formula  symmetry  functional  DOS at the Fermi level [per eV per atom]
hexagonal InZn5Ba5  P-6m2  DFT (r2SCAN)  0.67